lithium palladium hydride LiPdH (space group No. 123), (110)-oriented surface, film 3.9 angstroms in thickness
functional: DFT-HSE06
ionization potential (IP): 4.73 eV

I2Pb3S2, film with its surfaces parallel to the (110) planes, film thickness ~12 Å, plane indexed on the ordered lattice, Ge replacing the outermost Pb atoms
functional: HSEsol
ionization potential (IP): 6.16 eV

indium gallium sulfide InGaS2 (space group No. 11), (010)-oriented surface, film 5.5 angstroms in thickness
functional: vdW-DF3-opt1
ionization potential (IP): 5.35 eV

Bi2S2Te (space group R-3m), sheet, 2 layers
functional: PBEsol+D3(BJ)
ionization potential (IP): 6.17 eV